Computed values

B1 GaN; r²SCAN; crystal density: 7.42 g/cc; decomposition energy (negative if stable): 475 meV atom⁻¹; cohesive energy of the solid: 3.99 eV atom⁻¹ [expt.: GaN (P63mc): cohesive energy 4.48 eV per atom (printed per chemical bond, four bonds per atom pair); GaN (wurtzite, P63mc): density 6.15 g/cm³ (300 K)]
ThCoC2 [Amm2]; r²SCAN; crystal density: 9.96 g/cc; decomposition energy (negative if stable): -35 meV atom⁻¹; cohesive energy of the solid: 6.80 eV atom⁻¹; D(EF): 0.48 per eV per atom
ScMoGa5Ge [Cmmm]; r²SCAN; crystal density: 7.34 g/cc; decomposition energy (negative if stable): 138 meV atom⁻¹; cohesive energy of the solid: 3.67 eV atom⁻¹; D(EF): 0.38 per eV per atom
Li9Co8Al19 [P-31m]; r²SCAN; crystal density: 3.84 g/cc; decomposition energy (negative if stable): 56 meV atom⁻¹; cohesive energy of the solid: 3.64 eV atom⁻¹; D(EF): 0.42 per eV per atom
BeTiN2 [Pna21]; r²SCAN; crystal density: 3.66 g/cc; decomposition energy (negative if stable): 94 meV atom⁻¹; cohesive energy of the solid: 5.92 eV atom⁻¹
NaCrF6 [R-3]; r2SCAN+U; crystal density: 2.88 g/cc; decomposition energy (negative if stable): -30 meV atom⁻¹
KGaTe2 [Fdd2]; r2SCAN+rVV10; crystal density: 4.26 g/cc; cohesive energy of the solid: 3.03 eV atom⁻¹
Hf2TaAlC2 [P63/mmc]; r²SCAN; crystal density: 11.22 g/cc; decomposition energy (negative if stable): 39 meV atom⁻¹; cohesive energy of the solid: 7.41 eV atom⁻¹; D(EF): 0.33 per eV per atom
Cs2CdSnO4 [I-4]; r²SCAN; crystal density: 5.50 g/cc; cohesive energy of the solid: 3.71 eV atom⁻¹
VO2(IO3) [Pc]; r2SCAN+D4; crystal density: 4.49 g/cc
In5Ga2N7 [P21]; r²SCAN; crystal density: 6.76 g/cc; decomposition energy (negative if stable): 15 meV atom⁻¹; cohesive energy of the solid: 3.90 eV atom⁻¹
ordered Hf0.5Zr0.5I4 [C2]; r²SCAN; crystal density: 4.86 g/cc; decomposition energy (negative if stable): 1 meV atom⁻¹; cohesive energy of the solid: 3.28 eV atom⁻¹